First-principles data

When LaZn2Ge (No. 123) is calculated with r²SCAN, the Zn quadrupolar coupling constant CQ (absolute value) is 3.82 MHz, the highest NQR transition frequency for Zn is 1.10 MHz, the Ge-site Vzz is 16.9 ×10²¹ V/m², the (Vxx − Vyy)/Vzz at the Ge site is 0.00, the Ge quadrupolar coupling constant CQ (absolute value) is 80.2 MHz and the highest NQR transition frequency for Ge is 13.4 MHz. When Ca8Rh3Au2 (Cmmm) is calculated with r²SCAN, the modulus of rigidity (G) is 17.9 GPa, the E is 47.2 GPa, the Poisson's ratio ν is 0.32, the theoretical density is 4.95 g cm⁻³, the bulk modulus under hydrostatic loading is 44.0 GPa and the universal anisotropy is 1.1. When Mg4Pt2Ag3 (No. 12) is calculated with r²SCAN (remark: metallic, and in good metals electrons carry most of the heat), the Pugh's ductility index (B/G) is 4.37, the longitudinal sound velocity vL is 3.73 km/s, the sound velocity vT (shear mode) is 1.56 km/s, the average sound velocity is 1.77 km/s, the Debye temperature θD is 206 K and the minimum lattice thermal conductivity is 0.58 W/(m K). When NaCd2CrF8 (No. 65) is calculated with r²SCAN+U, the average Bader volume of Na is 8.4 Å3, the average Bader volume of Cd is 14.6 Å3, the average Bader volume of Cr is 7.6 Å3 and the average Bader volume of F is 15.2 Å3. When La2Ga3Ge (Fmmm) is calculated with r²SCAN, the reflectivity for light of wavelength 450 nm is 44 %, the reflectivity for light of wavelength 550 nm is 44 %, the reflectivity for light of wavelength 633 nm is 57 % and the reflectivity for light of wavelength 650 nm is 59 %. We ran r²SCAN+rVV10 on K6VP4 (No. 186) and found that its atomic volume is 31 Å³ per atom. We ran r²SCAN on Sr3Pd2Ga2 (No. 57) and found that its Pd-site Vzz is 10.9 ×10²¹ V/m², its (Vxx − Vyy)/Vzz at the Pd site is 0.75, its Pd quadrupolar coupling constant CQ (absolute value) is 174 MHz and its highest NQR transition frequency for Pd is 48.1 MHz. We ran r²SCAN on SrZnHf2N4 (No. 63) and found that its compression modulus is 173 GPa. When langasite-type La3Ga5SnO14 is calculated with r²SCAN, the modulus of rigidity (G) is 47.3 GPa, the E is 127 GPa, the Poisson's ratio ν is 0.35, the theoretical density is 6.00 g cm⁻³, the bulk modulus under hydrostatic loading is 137 GPa and the universal anisotropy is 0.40. We ran r²SCAN on HoFe2B2 (No. 139) and found that its Fe-site Vzz is -1.23 ×10²¹ V/m², its (Vxx − Vyy)/Vzz at the Fe site is 0.00, its B-site Vzz is 0.63 ×10²¹ V/m², its (Vxx − Vyy)/Vzz at the B site is 0.00, its B quadrupolar coupling constant CQ (absolute value) is 0.619 MHz and its highest NQR transition frequency for B is 0.309 MHz. When La6RuIr2 (No. 14) is calculated with r²SCAN, the plasma frequency ωp is 2.01 eV, the root mean square (RMS) electron velocity on the Fermi surface is 2.36 ×10⁵ m/s, the ρ0λ product is 31.6 ×10⁻¹⁶ Ω m², the minimum plasma frequency is 1.75 eV, the largest principal value of ωp is 2.35 eV and the ρλ product along the best axis is 25.4 ×10⁻¹⁶ Ω m². We ran r²SCAN on Sc4Ir2PtZn (No. 166) and found that its volume-normalised absorption cross-section of a small spherical particle in water over 400–700 nm is 22 μm²/μm³ and its volume-normalised absorption cross-section of a small spherical particle in water over 700–1350 nm is 5.5 μm²/μm³.